First-principles data

Within r²SCAN+rVV10, XeF2/α-quartz SiO2(0001), geminal silanol density 9.7 nm⁻² (adsorbed as the whole molecule, 0.70 per square nanometre) is found to have an adsorption-induced deformation energy of the surface of 0.03 eV, a deformation energy of the adsorbate of 0.00 eV, a ΔE_int of the deformed adsorbate and slab of -0.41 eV, a dispersion component of the adsorption energy from the nonlocal correlation functional of -0.16 eV, an adsorption-induced change in zero-point energy of 0.01 eV and a harmonic wavenumber of the highest-frequency adsorbate mode of 547 1/cm. Within HSE06 on r²SCAN geometries, a Ga atom (bonded to 4 O; 3.32 Å from the defect) at an O vacancy holding two H (charge 0; as two H on metals; the missing O was bonded to 2 In and 2 Zn; nearest metals Zn at 2.1 Å, In at 2.2 Å, Zn at 2.6 Å, In at 3.2 Å and Ga at 3.4 Å) in amorphous InGaZnO4 with a low mass density of 5.24 g cm⁻³ (remark: such values missed their lab check; a learned potential made the glass; includes a lasting rearrangement of the glass) is found to have a C_Q(⁷¹Ga) of 34.7 MHz. Within transition-state theory on rev-vdW-DF2//r²SCAN+rVV10, (dimethylamino)trimethylsilane adsorbed on Si(110) slab with one H adsorbed on each Si atom of the top layer (supercell area of 1.25 nm²) (remark: not checked against measurements) is found to have a log10[k_des,mol (s⁻¹)] at 150 °C of 12.8. wurtzite GaN doped with 8.33% B on the cation sites ((0001) epitaxial film, +2% biaxial strain, alloy modeled by one Ga44B4N48 SQS, polarization reversal of 48 formula units along the lowest path found without constraints) was studied in HSE06 on r²SCAN+rVV10 geometries (remark: not checked against measurements), where its polarization reversal barrier equals 98.5 meV per formula unit. gaseous C5Me5H⁺ (doublet, cation of: pentamethylcyclopentadiene) was studied in ωB97X-D3(BJ), where its shortest C–H bond length equals 1.097 angstrom, its r_max(C–H) equals 1.108 angstrom, its length of the shortest C-C bond equals 1.404 angstrom and its C-C bond length (max.) equals 1.537 angstrom. Within optB88-vdW//rev-vdW-DF2, the reaction dmpd* → CH3C(CH2)CC(CH2)CH3* + H* on Ru(10-11) (dmpd: 2,4-dimethylpentadienyl) (remark: not checked against measurements) is found to have a ΔEr (each adsorbed species calculated separately) of -0.39 eV. Within r²SCAN+rVV10, PCl3 on an a-HfO2 surface with an OH density of 6.7 nm⁻² (adsorbed as the whole molecule, 0.84 per square nanometre) (remark: one small patch, and a learned potential made the glass) is found to have a shortest Cl(adsorbate)-Hf(surface) bond length of 3.22 angstrom and a largest P-Cl bond length change, adsorbed minus free molecule of 0.063 angstrom. A Cd dopant on an Al site in rhombohedral aluminum fluoride was studied in HSE06 (remark: this charge state isn't settled), where its r_min(Cd–F), charge state q = +1 equals 2.02 angstrom, its Cd off-site displacement, q = +1 equals 0.00 angstrom, its r_min(Cd–F), charge state q = 0 equals 2.02 angstrom, its Cd off-site displacement, q = 0 equals 0.01 angstrom, its r_min(Cd–F), charge state q = -1 equals 2.12 angstrom and its Cd off-site displacement, q = -1 equals 0.00 angstrom. the pre-reactive complex for the protonolysis reaction AlH(CH3)2 + CH3OH → Al(CH3O)(CH3)2 + H2 in the gas phase (singlet state) was studied in ωB97X-D3(BJ), where its H–H distance (bond formed in the reaction) equals 2.64 angstrom and its H–H Mayer bond order (bond formed in the reaction) equals 0.00. Within transition-state theory on optB88-vdW//r²SCAN+rVV10, the reaction MoCl5 → MoCl4* + Cl* at a full inhibitor layer of pentanenitrile (bound by BuCN → C5H8N* + ½ H2; 2.6 per nm²) on clean (110) facet of Mo (1.54 nm² surface unit cell, gas-phase pressure of 10 Pa) (remark: not checked against measurements; other bonds change too; the product can fall back, so it assumes a further step that takes 1 s; with estimated vibrations) is found to have a log10 of the site-normalized net reaction rate in s⁻¹ at 250 °C, with competing channels neglected of 3.8, a log10 of the site-normalized net reaction rate in s⁻¹ at 400 °C, with competing channels neglected of 0.0 and a log10 of the site-normalized net reaction rate in s⁻¹ at 550 °C, with competing channels neglected of -2.6. An ordered monolayer of the thiol C8H18S (R-SH → RS* + ½ H2, R = octyl) on bare Co(0001) (3.81 molecules per nm², 1 per cell) was studied in rev-vdW-DF2 (remark: this kind of calculation missed its lab check; such changes were mostly too negative), where its ΔWF upon coating equals -1.91 eV. Within r²SCAN+rVV10//rev-vdW-DF2, HCO* → CH* + O* on Al/Sc-terminated Al3Sc(111) (remark: not checked against measurements) is found to have a ΔEr (each adsorbed species calculated separately) of -2.09 eV.